HSE06 gives In2STe2 (space group #44) a theoretical band gap of 1.91 eV.